First-principles data

According to optB88-vdW, BaNb2O6 [C2/m, #12] (uniaxially strained by -1.6% along [001]) has a strain energy of 1.785 meV/atom and a σ (uniaxial, tension positive) of -2.321 GPa.